Simulation summary

Formula	Symmetry	Theory	Result
Au2Bi	P63/mmc	DFT (r2SCAN)	density of states within about 0.2 eV of the Fermi level 0.349 states/eV per atom
PdPtTa6	#123	DFT (r2SCAN)	density of states within about 0.2 eV of the Fermi level 0.913 states/eV per atom
MoReTe4	#187	DFT-LDA	density of states within about 0.2 eV of the Fermi level 0.649 states/eV per atom; largest spin moment on one atom 0.000 μB
NbScY2	#25	DFT-LDA	density of states within about 0.2 eV of the Fermi level 1.205 states/eV per atom; mean Fermi velocity 2.395 10⁵ m/s